DFT results

With r2SCAN, we obtain for PuRuF6 in No. 2 a m_h* along [11−1] of 16 m₀.
With r2SCAN, we obtain for Sr2BN2H in No. 62 an effective mass of holes in the b direction of 1.1 m₀, a m*_h,a of 1.4 m₀ and a c-axis hole effective mass of 2.7 m₀.
With r2SCAN+rVV10, we obtain for Sr2CaS3 in No. 164 a hole effective mass in the ab plane of 0.93 m₀ and a c-axis hole effective mass of 0.94 m₀.
Calculations on CuAlGeS4 in No. 82 with r2SCAN yield a hole effective mass in the ab plane of 2.5 m₀ and a c-axis hole effective mass of 2.4 m₀.
Calculations on TlAg2SnBr8 in No. 2 with r2SCAN+rVV10 yield an effective hole mass at 7 degrees from the direction perpendicular to the a–c plane of 3.4 m₀, a hole eff. mass (8° from [101]) of 9.4 m₀ and a hole eff. mass (24° from [1−1−1]) of 43 m₀.
Calculations on CmSb5O12 in No. 166 with r2SCAN yield a hole effective mass in the ab plane of 3.6 m₀ and a c-axis hole effective mass of 15 m₀.
Calculations on LiSc2SbO6 in R3 with r2SCAN yield a hole effective mass in the ab plane of 10 m₀ and a c-axis hole effective mass of 7.9 m₀.
Calculations on C10H32CuN2O14P4 in No. 2 with r2SCAN+rVV10 yield a hole eff. mass (17° from [1−1−1]) of 46 m₀.
Calculations on BaO2 in No. 64 with r2SCAN yield a c-axis hole effective mass of 5.0 m₀, a m*_h,a of 7.8 m₀ and an effective mass of holes in the b direction of 8.1 m₀.
With r2SCAN, we obtain for NaSrVO4 in No. 14 a m* of holes at 16° from the normal to (100) of 2.5 m₀, an effective mass of holes in the b direction of 4.2 m₀ and a m* of holes at 16° from the c-axis of 15 m₀.
Calculations on CsAlW2O8 in No. 164 with r2SCAN yield a hole effective mass in the ab plane of 2.6 m₀ and a c-axis hole effective mass of 12 m₀.
With r2SCAN+rVV10, we obtain for SrBi2SnS6 in No. 146 a hole effective mass in the ab plane of 0.80 m₀ and a c-axis hole effective mass of 0.64 m₀.
With r2SCAN, we obtain for Rb3Y2(BO3)3 in Pna21 an effective mass of holes in the b direction of 9.1 m₀ and a c-axis hole effective mass of 15 m₀.
Calculations on K2BaCdAs2 in Pmc21 with r2SCAN+rVV10 yield a m*_h,a of 0.54 m₀, a c-axis hole effective mass of 0.98 m₀ and an effective mass of holes in the b direction of 18 m₀.
With r2SCAN+rVV10, we obtain for C16H24N6O6S2 in No. 2 an effective mass of holes in the b direction of 3.2 m₀ and an effective mass of holes at 28° to the a-axis of 43 m₀.
With r2SCAN+rVV10, we obtain for Ag2MnSnTe4 in No. 121 a hole effective mass in the ab plane of 0.71 m₀ and a c-axis hole effective mass of 0.76 m₀.
With r2SCAN+U, we obtain for Rb2SrV3F12 in No. 12 a m_h* (16° from c*) of 3.4 m₀ and an effective mass of holes in the b direction of 9.7 m₀.
Calculations on P4N3Cl11 in No. 146 with r2SCAN+rVV10 yield a hole effective mass in the ab plane of 24 m₀ and a c-axis hole effective mass of 12 m₀.
With r2SCAN+rVV10, we obtain for TlSmS2 in R-3m a hole effective mass in the ab plane of 0.53 m₀ and a c-axis hole effective mass of 0.22 m₀.
With r2SCAN+rVV10, we obtain for CPO2NF2 in No. 82 a hole effective mass in the ab plane of 14 m₀.
With r2SCAN+rVV10, we obtain for Cs2K2TiO4 in No. 121 a hole effective mass in the ab plane of 7.7 m₀ and a c-axis hole effective mass of 6.4 m₀.
With r2SCAN+rVV10, we obtain for C5H5Cl2N3 in No. 45 an effective mass of holes in the b direction of 1.4 m₀, a c-axis hole effective mass of 6.0 m₀ and a m*_h,a of 14 m₀.
With r2SCAN+U, we obtain for Ag2CrF5 in No. 71 a m*_h,a of 1.9 m₀, an effective mass of holes in the b direction of 5.4 m₀ and a c-axis hole effective mass of 20 m₀.
Calculations on Co2PaO6 in No. 162 with r2SCAN+U yield a hole effective mass in the ab plane of 2.7 m₀ and a c-axis hole effective mass of 2.7 m₀.
Calculations on Na3ErTm2S6 in C2/m with r2SCAN yield an effective mass of holes in the b direction of 0.67 m₀, a m*_h,a of 0.67 m₀ and an effective hole mass along the ab-plane normal of 3.7 m₀.
With r2SCAN, we obtain for Ce2O(AsO4)2 in No. 64 an effective mass of holes in the b direction of 4.2 m₀, a m*_h,a of 8.6 m₀ and a c-axis hole effective mass of 17 m₀.
With r2SCAN, we obtain for AgSbOSe in P4/nmm a hole effective mass in the ab plane of 0.27 m₀ and a c-axis hole effective mass of 0.78 m₀.
With r2SCAN+rVV10, we obtain for RbKPdSe2 in No. 44 a m*_h,a of 0.74 m₀, an effective mass of holes in the b direction of 2.3 m₀ and a c-axis hole effective mass of 27 m₀.
Calculations on NaSn2SbBr8 in No. 10 with r2SCAN+rVV10 yield a hole eff. mass (8° from [10−1]) of 0.37 m₀, an effective mass of holes in the b direction of 0.70 m₀ and a hole eff. mass (12° from [101]) of 0.81 m₀.
Calculations on PdGeTe3 in C2/m with r2SCAN+rVV10 yield a hole eff. mass (8° from [101]) of 0.44 m₀, a hole eff. mass (18° from [10−1]) of 1.3 m₀ and an effective mass of holes in the b direction of 2.0 m₀.
With r2SCAN+U+rVV10, we obtain for CsNa2TiCl6 in No. 1 a hole eff. mass (4° from [10−1]) of 8.0 m₀, a hole eff. mass (26° from [101]) of 14 m₀ and an effective mass of holes at 20° to the b-axis of 35 m₀.
With r2SCAN+rVV10, we obtain for Rb2TlVSe4 in No. 121 a hole effective mass in the ab plane of 3.6 m₀ and a c-axis hole effective mass of 0.58 m₀.